Computed values

| formula | space group | theory | result |
|---|---|---|---|
| Rb2GeCl5Br | I4mm | HSE | theoretical band gap 3.1 eV |
| Ti2ZnSn | P4/mmm | HSE | bulk modulus B 117 GPa |